DFT results

Calculations on a surface Hf atom (bonded to 5 O, and to 2 F of the adsorbate; 0.9 Å below the adsorbate-free surface's top heavy atom) beside intact adsorbed MoF6 on clean m-HfO2(001) (adsorbed at an areal density of 0.95/nm²) with r2SCAN+rVV10 (remark: the surface is metastable, as it has a lower form; partly dissociated, with a bond stretched by over 18%; at best metastable, as a reacted form is lower; a bond of the surface opens) yield a shortest bond length Hf-O of 1.97 Å, a longest bond length Hf-O of 2.39 Å, a shortest bond length Hf-F (to the adsorbate) of 2.18 Å and a longest bond length Hf-F (to the adsorbate) of 2.23 Å.